Calculated properties

With r²SCAN, we obtain for CuTaF6 (space group R-3) a shear modulus G of 9 GPa and a modulus of elasticity of 23 GPa.
Calculations on a neutral missing copper atom in CuZrTaS5 (space group Cmc21) with r²SCAN yield a vacancy-induced Δμ_tot of 0.00 Bohr magnetons.